Calculated properties

| Crystal | System | Functional | Remark | Result |
|---|---|---|---|---|
| substitutional nitrogen (N_O) near the interface in an amorphous Al2O3-on-InGaZn4O7 stack, both layers amorphous | 6.4 Å from interface 1 in a-InGaZn4O7, coordinated by 1 Ga, 1 In and 2 Zn | TASK | one site in one model; the glass itself may hold the carrier; a nearby site is lower; a lower state of another sort isn't counted; includes a wider rearrangement of the stack; not converged with the cell's size; the same calculation in HSE06 missed its lab check | transition level above valence band of amorphous InGaZn4O7 (+5/+2) 0.35 eV |
| near-interfacial O_i defect in an a-HfO2/a-InGaZn4O7 stack | inside the amorphous HfO2 film, 2.4 Å off interface 1, +2 state bonded to 3 hafnium and 1 oxygen, -2 state bonded to 4 hafnium | HSE06 hybrid DFT | one site in one model; a metastable level; the glass itself may hold the carrier; the defect moves or rebonds away from this site; its depth differs with its charge; this method missed its lab check | transition level above valence band of amorphous InGaZn4O7 (+1/0) 0.48 eV; transition level below conduction band of amorphous InGaZn4O7 (+1/0) 1.99 eV; transition level above valence band of amorphous HfO2 (+1/0) 0.30 eV; transition level below conduction band of amorphous HfO2 (+1/0) 5.26 eV |